First-principles data

## cubic GaAs, Er on the Ga site (Er_Ga)
hybrid DFT (HSE06) results
d_min(Er–As), q = 0: 2.67 angstrom
erbium displacement from the lattice site in the 0 charge state: 0.20 angstrom